{"formula": "nickel orthogermanate", "sg": "No. 227", "case": "Rh_Ni, site fraction 1/8", "xc": "vdW-DF", "total spin magnetic moment of the cell [μB]": 13, "largest atomic spin magnetic moment [μB]": 1.565}
{"formula": "V2MoSi", "sg": "No. 40", "xc": "LDA", "DOS within ~0.4 eV of E_F [states/eV per atom]": 0.846}
{"formula": "Ni5Cu", "sg": "P4/mmm", "case": "(101) surface, 9.6 Å film", "xc": "HSE", "remark": "doubtful", "E_vac − E_F [eV]": 4.08}
{"formula": "Cs2IrClBr5", "sg": "I4mm", "case": "neutral Cs vacancy, 36-atom cell", "xc": "r²SCAN", "mean outward NN displacement Δr around the defect [Å]": 0.017, "displacement d_max of the most displaced host atom [Å]": 0.081}
{"formula": "Hf3PtAl3Ge2", "sg": "No. 189", "case": "(10-10) facet, 11.7 Å slab", "xc": "r²SCAN", "calculated VBM–CBM gap [eV]": 0.00}
{"formula": "Mg2Cd2HgTe5", "sg": "No. 5", "case": "Hg_Cd×, 30-atom simulation cell", "xc": "HSE", "calculated width of the largest electronic gap close to E_F [eV]": 1.718, "calculated ε(lowest unoccupied) − ε(highest occupied) [eV]": 1.718}
{"formula": "AgCd2GaS2Se2", "sg": "No. 8", "case": "Bi_Se (next to 3 Cd and 1 Ga), site fraction 1/8", "xc": "HSE", "remark": "doubtful: the moment doesn't fit the electron count, so bands are partly filled on this k-mesh", "calculated ε(lowest unoccupied) − ε(highest occupied) [eV]": 0.000, "total spin magnetic moment of the cell [μB]": 0.500, "largest atomic spin magnetic moment [μB]": 0.170}
{"formula": "ScCuOS", "sg": "No. 166", "case": "(11-20) facet, 9.0 Å slab", "xc": "r²SCAN+rVV10", "electron affinity χ [eV]": 3.74}
{"formula": "Ba2SrMg", "sg": "P4/mmm", "xc": "SevenNet-0 (machine-learned potential)", "softest optical mode frequency at q = 0 (negative if unstable) [cm-1]": 30.90}
{"formula": "Mg2RuIn", "sg": "No. 194", "xc": "r²SCAN", "ΔE_f [eV per atom]": -0.08}
{"formula": "Pb2CdO2Cl2", "sg": "No. 12", "case": "atomically thin sheet, 2 ML", "xc": "r²SCAN+rVV10", "cleaving energy [J/m2]": 0.37}
{"formula": "LaAt3", "sg": "No. 63", "case": "atomically thin sheet, 1 ML", "xc": "LDA", "electron affinity χ [eV]": 3.93}
{"formula": "Ag2HgSnS2Se2", "sg": "No. 1", "xc": "GAM", "volume per atom [Å^3/atom]": 29.1}
{"formula": "IrRhZnSn", "sg": "No. 216", "case": "(110) facet, 8.8 Å slab", "xc": "GGA-PBEsol", "E_vac − E_F [eV]": 4.92}
{"formula": "AgZnGa", "sg": "No. 156", "case": "Ge_Ga, site fraction 1/9", "xc": "HSE", "remark": "doubtful", "DOS within ~0.4 eV of E_F [states/eV per atom]": 0.310}
{"formula": "RuCoNi2", "sg": "No. 187", "case": "(11-20) facet, 6.4 Å slab", "xc": "HSE", "remark": "doubtful: the run may have ended in a false, metastable or unconverged electronic or spin state", "DOS within ~0.2 eV of E_F [states/eV per atom]": 0.260, "spin polarization around the Fermi energy [%]": 0.95, "largest atomic spin magnetic moment [μB]": 2.134}